a free-standing (111) film of 8 cation layers cut from polar orthorhombic (Pca21) ZrO2, polar axis c, with 4 × (O replaced by 2 F) on each face per 46 Å² cell; LDA on r2SCAN+rVV10 geometries (remark: not checked against measurements); energy of the crystal that it was cut from relative to the bulk monoclinic (P21/c) phase 40.1 meV per cation; vacuum level at the polarization's positive face minus that at its negative face -1.74 eV
isolated slab with 8 metal-atom layers built from bulk ferroelectric Pca21 Hf0.5Zr0.5O2 in the (101) orientation, P along c, Hf and Zr ordered on alternate planes, 1 NH substituted for as many O per 37 Å² on each face; r2SCAN on r2SCAN+rVV10 geometries (remark: not checked against measurements); energy of the crystal that it was cut from relative to the bulk monoclinic (P21/c) phase 54.6 meV per cation
a free-standing (111) film of 5 cation layers cut from polar orthorhombic (Pca21) HfO2, polar axis c, with 3 H2O taken up on each face per 45 Å² cell; one-shot HSE06 on r2SCAN+rVV10 orbitals and geometries (remark: not checked against measurements); energy of the crystal that it was cut from relative to the bulk monoclinic (P21/c) phase 71.9 meV per cation